At the DFT-PBEsol level, a Te dopant on an As site in Rb<sub>2</sub>SnAs<sub>2</sub> (Ibam) (1 in 12) (remark: doubtful: the moment doesn't fit the electron count, so bands are partly filled on this k-mesh) shows a net spin moment of the cell of 0.889 μB and a largest spin moment on one atom of 0.078 μB.